First-principles data

With r2SCAN with semicore states, we obtain for an O atom (bonded to 3 Ga at 1.82 to 1.95 Å) (the lower in coupling of 2 such) in amorphous-phase Ga<sub>2</sub>O<sub>3</sub> (defect-free, quenched sample 8) (remark: such values missed their lab check; a learned potential made the glass) an electric quadrupole coupling constant C_Q of the O-17 nucleus of 4.76 MHz.
With r²SCAN, we obtain for an O atom (bonded to 2 In and 1 Ga; 3.41 Å from the defect) at an O vacancy holding one H (charge +1; as H on metal; the missing O was bonded to 3 In and 1 Ga; nearest metals In at 2.0 Å, In at 2.1 Å, Ga at 2.4 Å, In at 2.6 Å and In at 3.8 Å) in amorphous oxide of In and Ga in the atomic ratio 1:1 (remark: such values missed their lab check; a learned potential made the glass) an electric quadrupole coupling constant C_Q of the O-17 nucleus of 5.05 MHz and a quadrupole asymmetry parameter η of 0.05.
Calculations on an O atom (bonded to 4 In; 2.93 Å from the defect) at an O vacancy holding one H (charge +1; as H on metal; the missing O was bonded to 2 In and 1 Ga; nearest metals In at 1.8 Å, In at 2.2 Å, Ga at 2.8 Å, In at 3.2 Å and In at 3.6 Å) in In-Ga-Zn oxide (amorphous, 10:1:1 metal atomic ratio) with r²SCAN (remark: such values missed their lab check; a learned potential made the glass) yield an electric quadrupole coupling constant C_Q of the O-17 nucleus of -1.80 MHz and a quadrupole asymmetry parameter η of 0.31.
With LAK on r2SCAN geometries, we obtain for an O atom (bonded to 1 Ga and 3 Zn at 1.85 to 2.11 Å) in amorphous Ga-Zn oxide (Ga:Zn = 1:1) (defect-free, quenched sample 6) (remark: such values missed their lab check; a learned potential made the glass) an electric quadrupole coupling constant C_Q of the O-17 nucleus of 2.94 MHz.